- B2 TiCo: r²SCAN+rVV10 volume 13 Å³/atom
- NbHfC₂ (P4/mmm, #123): BLYP (remark: doubtful: it includes the strain energy of another functional's geometry) energy relative to the R-3m order 12.88 meV/atom
- PbCu₂CaSe₄ (I-4, #82): MACE-MPA-0 (machine-learned potential) elastic constant C44 8.69 GPa
- gamma-Ge₃N₄: DFT-PBEsol shear modulus (Hill average) 168.2 GPa, Young's modulus (Hill average) 407.3 GPa; vs measured: shear modulus = 141 GPa (γ, spinel, nanoindentation)